Simulation summary

[r2SCAN+U] U2RbO5F (P4/mmm): cell volume per atom = 17.9 Å³ per atom
[r2SCAN shifted to the HSE06 gap] rhombohedral TaAgO3 (R3c): E_onset (direct absorption, α = 1/μm) = 3.55 eV, theoretical absorption onset relative to the band gap = 0.11 eV, E_onset (direct absorption, α = 10/μm) = 4.03 eV, α_dir(589 nm) = 0.00 per μm, photovoltaic efficiency limit of a 0.5 μm film from direct optical transitions = 1.0 %
[HSE06] CdTe (P42/mnm): theoretical min. direct gap = 1.69 eV, theoretical band-gap energy (incl. SOC) = 1.39 eV, theoretical lowest direct bandgap including spin-orbit interaction = 1.39 eV; vs experimental value: CdTe (phase not stated): band gap = 1.44 eV (298 K, one of two polymorphs); CdTe (zinc blende, F-43m): band gap = 1.5 eV
[r²SCAN] Rh6Mg5Y (Cmmm): modulus of rigidity = 60.6 GPa, Young modulus = 156 GPa, Poisson ratio = 0.29, crystal density = 7.34 g/cc, bulk modulus −V(∂P/∂V) = 124 GPa, elastic anisotropy (universal index) = 0.10